Computed values

| Crystal | System | Functional | Remark | Si 2p3/2 core-level binding energy (CLBE, from the surface's pre-adsorption vacuum level, aligned to one measured peak) [eV] | Si 2p3/2 core-level shift with respect to the substrate line [eV] |
|---|---|---|---|---|---|
| clean Si(100)-p(2×2) surface with asymmetric dimers | surface Si atom (bonded to 3 Si, and to B of the adsorbate; 0.2 Å below the adsorbate-free surface's top heavy atom) beside reacted BMe3 (split into C2H6B (on Si) and CH3 (on Si)), surface coverage 0.85 nm⁻² | HSE06 ΔSCF on r²SCAN+rVV10 geometries | its lab check passed, but had no case like this; other products may be lower | 104.19 | -0.10 |